Simulation summary

DFT (PBEsol) predicts that In4AlAs2Sb3 (space group Imm2) has a softest optical mode frequency at q = 0 (negative if unstable) of 31.86 cm⁻¹. PET-MAD-S 1.6+D3(BJ) (machine-learned potential) predicts that Al₂BP₂As (space group #119) has a softest optical mode frequency at q = 0 (negative if unstable) of 110.8 cm⁻¹. DFT (LDA) gives Ge₃Si₂C (space group #119) a softest optical mode frequency at q = 0 (negative if unstable) of 94.87 cm⁻¹. DFT (PBEsol) predicts that LaIrSbO6 (space group P312) has a softest optical mode frequency at q = 0 (negative if unstable) of 117.2 cm⁻¹. DFT (PBEsol) gives TiIrCoGe (space group #119) a softest optical mode frequency at q = 0 (negative if unstable) of 117.7 cm⁻¹. DFT (PBEsol) gives Mg₃CuAl₃Ge₂ (space group #189) a softest optical mode frequency at q = 0 (negative if unstable) of 114.3 cm⁻¹. DFT (PBEsol) predicts that Nb₆Mo₅Cu (space group #71) has a softest optical mode frequency at q = 0 (negative if unstable) of 114.1 cm⁻¹. DFT (PBEsol) gives BeZn₂SeTe₂ (space group #156) a softest optical mode frequency at q = 0 (negative if unstable) of 41.00 cm⁻¹. PET-OMAD-S (machine-learned potential) gives ordered Zr₂.₅Ti₀.₅Zn₂ (space group #123) (remark: doubtful: it relaxed to a cell whose proportions differ from the given one's by over 8%) a softest optical mode frequency at q = 0 (negative if unstable) of 53.95 cm⁻¹. DFT (r2SCAN) predicts that TaMn₂Co₃ (space group #65) has a softest optical mode frequency at q = 0 (negative if unstable) of 121.4 cm⁻¹. DFT (PBEsol) gives NiSnSb₂ (space group #156) a softest optical mode frequency at q = 0 (negative if unstable) of 30.28 cm⁻¹. PET-OMat-S (machine-learned potential) predicts that Pb4S3Se (space group P21/m) has a softest optical mode frequency at q = 0 (negative if unstable) of 14.53 cm⁻¹. SevenNet-0 (machine-learned potential) predicts that Mg₂Pd₃Sn₃ (space group #193) has a softest optical mode frequency at q = 0 (negative if unstable) of 34.60 cm⁻¹. DFT (PBEsol) predicts that SrScSn (space group #129) has a softest optical mode frequency at q = 0 (negative if unstable) of 77.67 cm⁻¹. DFT (PBEsol) predicts that HfZr₂Ag (space group #123) has a softest optical mode frequency at q = 0 (negative if unstable) of 84.10 cm⁻¹. EAM (force field) predicts that ZrPdAg (space group P63/mmc) has a softest optical mode frequency at q = 0 (negative if unstable) of -62.70 cm⁻¹. DFT (PBEsol) gives Zr₆Ti₁₂O (space group #166) a softest optical mode frequency at q = 0 (negative if unstable) of 83.52 cm⁻¹. DFT (PBEsol) gives Ca4PdAg (space group P4/mcc) a softest optical mode frequency at q = 0 (negative if unstable) of 33.89 cm⁻¹. DFT (PBEsol) predicts that CsAlSe₂ (space group #15) has a softest optical mode frequency at q = 0 (negative if unstable) of 30.38 cm⁻¹, an average high-frequency dielectric constant of 4.138 and a directionally averaged long-wavelength refractive index of 2.034. MACE-MPA-0 (machine-learned potential) gives Ca₂LaZn₂Ga₂ (space group #166) a softest optical mode frequency at q = 0 (negative if unstable) of 49.18 cm⁻¹. DFT (PBEsol) gives CoPtNi2Al2 (space group P4mm) a softest optical mode frequency at q = 0 (negative if unstable) of 115.4 cm⁻¹. EAM (force field) gives Ti2PtAl3 (space group P63/mmc) (remark: doubtful: it relaxed to a cell whose proportions differ from the given one's by over 8%) a softest optical mode frequency at q = 0 (negative if unstable) of -58.36 cm⁻¹. EAM (force field) predicts that Ag₂CuAl₂ (space group #44) (remark: doubtful: it relaxed to a cell whose proportions differ from the given one's by over 8%) has a softest optical mode frequency at q = 0 (negative if unstable) of 75.23 cm⁻¹. PET-OMAD-S (machine-learned potential) predicts that CsGaP (space group #71) has a softest optical mode frequency at q = 0 (negative if unstable) of 43.56 cm⁻¹. DFT (PBEsol) gives Zr₅Zn₄Ga (space group #123) a softest optical mode frequency at q = 0 (negative if unstable) of 57.76 cm⁻¹. MACE-MPA-0 (machine-learned potential) predicts that double perovskite La₂NiPtO₆ has a softest optical mode frequency at q = 0 (negative if unstable) of 72.07 cm⁻¹. DFT (r2SCAN) predicts that Ru5Co3 (space group P3m1) (remark: doubtful) has a softest optical mode frequency at q = 0 (negative if unstable) of 61.72 cm⁻¹. PET-OMAD-S (machine-learned potential) predicts that HfRhAs (space group Pnma) has a softest optical mode frequency at q = 0 (negative if unstable) of 85.06 cm⁻¹. SevenNet-l3i5 (machine-learned potential) predicts that Zr₄VCN₄ (space group #107) has a softest optical mode frequency at q = 0 (negative if unstable) of -90.23 cm⁻¹. DFT (PBEsol) predicts that AuCuSeS₃ (space group #11) has a softest optical mode frequency at q = 0 (negative if unstable) of 70.57 cm⁻¹. SevenNet-l3i5 (machine-learned potential) gives HfNiGe (space group F-43m) a softest optical mode frequency at q = 0 (negative if unstable) of 156.0 cm⁻¹. SevenNet-l3i5+D3(BJ) (machine-learned potential) predicts that Sn₃S₄Se₂ (space group #12) has a softest optical mode frequency at q = 0 (negative if unstable) of 51.66 cm⁻¹.